First-principles data

According to r²SCAN+rVV10 shifted to the HSE06 gap, LiNpSnCl6 (P-31c) has an onset of direct absorption at 1 per μm of 3.53 eV, a calculated onset above band gap of 0.11 eV, an onset of direct absorption at 10 per μm of 4.30 eV, a direct absorption at 589 nm of 0.00 per μm and an efficiency of an ideal solar cell 0.5 μm thick by direct absorption of 0.9 %. At the r²SCAN+rVV10 level, Ca5P3 (I4/mcm) shows a volume of 25 Å³/atom. According to r²SCAN + spin-orbit coupling, Ta5Cr (C2/m) has a magnetic anisotropy constant of 0.23 MJ/m³ and a magnetic anisotropy energy of 0.15 meV per magnetic atom. At the r²SCAN+rVV10 level, the 197Au Mössbauer spectrum of La4AuAsTe2 (P2/m) shows a quadrupole splitting (Au) of -2.15 mm/s, a field gradient Vzz (Au) of -18.9 ×10²¹ V/m² and a field gradient's asymmetry (Au) of 0.67.